Calculated properties

diamond cubic Si (space group Fd-3m), Pt on Si's site, net spin 0 μB at charge +2 and 1 μB at charge +1 | HISS (remark: such barriers missed their lab check, and real ones can be far lower) | E_b (Marcus), electron capture, q = +2: 2.25 eV | classical barrier for hole capture at charge state +1 (configuration-coordinate diagram): 0.01 eV | hole capture barrier from Marcus theory (initial charge state +1): 0.01 eV